First-principles data

C3Hf2Ta2 in R3m, no. 160
functional: PET-OMAD-S (machine-learned potential)
atomic volume: 13 Å3/atom

Co5Hf4Y in P4/mmm, no. 123
functional: MACE-MPA-0 (machine-learned potential)
atomic volume: 16 Å3/atom